DFT results

Compound	Space group	System	Theory	Remark	Electron effective mass [m_e]
orthorhombic Ti2N2ClBr	Pmm2, no. 25	2D slab, 2 monolayers	PBE+D3(BJ)	doubtful: the gap is so narrow that the bands may be inverted	0.22